Simulation summary

Ti4PbC2Se (space group P-6m2), on the lattice of Zr4PbC2Se by TM => mean density of states in a window of roughly ±0.2 eV centred on E_F 0.565 states/eV per atom